formula, system, functional, new Si-Ge bond length in the product [Å], new H-Ge bond length in the product [Å]
"H/Si(001)-(2×1), H-covered everywhere but the reaction site", "reaction SiHCl3(g) → SiCl3* + H* (dissociative adsorption) at the two atoms of one dimer (bare Ge and bare Ge), 2.36 nm² surface cell", r2SCAN+rVV10, 2.37, 1.53
clean Ge(001) 2×1, "reaction SiH2Cl2(g) → SiHCl2* + H* (dissociative adsorption) at neighbouring atoms of two dimers in one row (bare Ge and bare Ge), 2.56 nm² surface cell", r2SCAN+rVV10, 2.36, 1.54